- rutile O2V(001) surface in P42/mnm, d_slab = 7.0 Å: PBEsol+U (remark: doubtful: it includes the strain energy of another functional's geometry) surface energy γ 1.5 J/m^2
- CoFeNi(11-20) surface in P3m1, d_slab = 3.7 Å: PET-OMat-S (machine-learned potential) surface energy γ 2.4 J/m^2
- rock-salt NZr(110) surface, d_slab = 4.8 Å: GGA-PBEsol surface energy γ 3.0 J/m^2
- CuO4Sr2(001) surface in I4/mmm, d_slab = 18.3 Å: r²SCAN surface energy γ 0.6 J/m^2
- MoN2Ti(11-20) surface in P-6m2, d_slab = 5.7 Å: PET-OMAD-S (machine-learned potential) surface energy γ 2.3 J/m^2
- tetragonal γ-AlLiO2(001) surface, d_slab = 6.3 Å: PW91 (remark: doubtful: it includes the strain energy of another functional's geometry) surface energy γ 1.8 J/m^2
- BaPbSSe(11-20) surface in R3m, d_slab = 6.8 Å: WC (remark: doubtful: it includes the strain energy of another functional's geometry) surface energy γ 0.7 J/m^2
- h-Al2Ti(100) surface, d_slab = 3.9 Å: PET-OMAD-S (machine-learned potential) surface energy γ 1.9 J/m^2
- IrLaSi3(100) surface in I4mm, d_slab = 4.3 Å: PET-OMat-S (machine-learned potential) surface energy γ 1.2 J/m^2
- FeGeTe4Tl2(100) surface in I-42m, d_slab = 4.1 Å: SevenNet-l3i5 (machine-learned potential) surface energy γ 0.1 J/m^2
- rock-salt RbBr in Fm-3m, (001) surface, 6.8 Å film: LDA surface energy γ 0.2 J/m^2
- Ba2S3 in I41md, (110) surface, 6.5 Å film: PBE+D3(BJ) (remark: doubtful: it includes the strain energy of another functional's geometry) surface energy γ 0.6 J/m^2
- alpha-V2O5 in Pmmn, (010) surface, 17.5 Å film: GGA-PBEsol surface energy γ 0.7 J/m^2
- CaPd2Ge2 in I4/mmm, (100) surface, 6.4 Å film: LDA (remark: doubtful: it includes the strain energy of another functional's geometry) surface energy γ 1.2 J/m^2
- Al3As3Bi2Ga3Sb(010) surface in Cm, d_slab = 19.2 Å: PET-OMat-S (machine-learned potential) surface energy γ 0.3 J/m^2
- Cs2CuNbSe4(100) surface in Fddd, d_slab = 4.3 Å: SevenNet-l3i5+D3(BJ) (machine-learned potential) surface energy γ 0.8 J/m^2
- Co2InSb(100) surface in C2/m, d_slab = 6.0 Å: GGA-PBEsol surface energy γ 1.4 J/m^2
- Mo6W(110) surface in C2/m, d_slab = 8.7 Å: r²SCAN (remark: doubtful: it includes the strain energy of another functional's geometry) surface energy γ 3.3 J/m^2
- Heusler Ag2InLi(110) surface, d_slab = 4.7 Å: PET-OMat-S (machine-learned potential) surface energy γ 0.6 J/m^2
- ε-Ag3Sn in Pmmn, (100) surface, 4.8 Å film: GGA-PBE (remark: doubtful: it includes the strain energy of another functional's geometry) surface energy γ 0.7 J/m^2
- CGeSi2(100) surface in Pmn21, d_slab = 8.4 Å: r²SCAN (remark: doubtful: it includes the strain energy of another functional's geometry) surface energy γ 1.2 J/m^2
- AuSn2(111) surface in Fm-3m, d_slab = 11.6 Å: r2SCAN+SOC (remark: doubtful: it includes the strain energy of another functional's geometry) surface energy γ 0.4 J/m^2
- AuPd(11-20) surface in R-3m, d_slab = 7.0 Å: PET-OMAD-S (machine-learned potential) surface energy γ 1.6 J/m^2
- ε-Cu3Sn in Pmmn, (100) surface, 8.5 Å film: GGA-PBE (remark: doubtful: it includes the strain energy of another functional's geometry) surface energy γ 1.0 J/m^2
- HgZnF4 in Cmmm, (100) surface, 3.5 Å film: PBEsol+D3(BJ) surface energy γ 0.8 J/m^2
- Ti3CN2 in P-3m1, (10-10) surface, 7.9 Å film: PET-OMat-S (machine-learned potential) surface energy γ 3.0 J/m^2
- MoW(001) surface in P21/m, d_slab = 5.2 Å: EAM (force field) surface energy γ 2.5 J/m^2
- CsCl-type AgLi(110) surface, d_slab = 4.4 Å: GGA-PBE (remark: doubtful: it includes the strain energy of another functional's geometry) surface energy γ 0.6 J/m^2
- OS2Ti2(11-20) surface in P-6m2, d_slab = 8.4 Å: GGA-PBEsol surface energy γ 1.0 J/m^2
- Al3GaO6(11-20) surface in R-3, d_slab = 9.7 Å: GGA-PBEsol surface energy γ 1.8 J/m^2
- wurtzite SZn(10-10) surface in P63mc, d_slab = 13.0 Å: GGA-PBE (remark: doubtful: it includes the strain energy of another functional's geometry) surface energy γ 0.4 J/m^2
- Al2CuRu(110) surface in Cmme, d_slab = 6.4 Å: MACE-MPA-0 (machine-learned potential) surface energy γ 1.6 J/m^2